Computed values

When a surface Si atom (bonded to 4 O, and to N of the adsorbate; 1.5 Å below the adsorbate-free surface's top heavy atom) beside intact adsorbed 1,2,4-triazole on surface of dried amorphous SiO2, with exposed Si atoms under strain and 1.4 free OH per square nanometre (coverage 0.69 per nm²) is calculated with r²SCAN+rVV10 (remark: one small patch, and a learned potential made the glass; the surface is metastable, as it has a lower form), the shortest bond length Si-O is 1.69 Å, the longest bond length Si-O is 1.74 Å and the bond length Si-N (to the adsorbate) is 1.88 Å.